Calculated properties

* Na6PbO5 (I4mm): r²SCAN root mean square atomic displacement (Na, ∥ c, 298 K) 0.114 Å, square root of the mean-square displacement (MSD) of Na along an axis normal to c at 298 K 0.109 Å, root mean square atomic displacement (Pb, ∥ c, 298 K) 0.077 Å, square root of the mean-square displacement (MSD) of Pb along an axis normal to c at 298 K 0.069 Å, root mean square atomic displacement (O, ∥ c, 298 K) 0.104 Å, square root of the mean-square displacement (MSD) of O along an axis normal to c at 298 K 0.099 Å
* Ba(PF6)F (P-1): r²SCAN rms displacement u_rms of F along [100] at T = 298 K 0.152 Å, r.m.s. amplitude of vibration of fluorine parallel to the b axis at 298 K 0.149 Å, root mean square atomic displacement (F, ∥ c, 298 K) 0.158 Å